{"formula": "(101)-oriented alpha-cristobalite SiO₂ with 4.9 Q3 Si-OH surface sites per nm²", "case": "band of the rock of CH3 bonded to Si (the 2nd highest in wavenumber of 3 such; one mode per cell) at the reacting site after the step O-H* + SiMe3(OEt) → O-SiMe2(OEt)* + CH4, 1.6 nm² supercell", "xc": "rev-vdW-DF2", "remark": "such values missed their lab check in r2SCAN+rVV10; the product may have lower forms", "harmonic frequency [cm-1]": 719}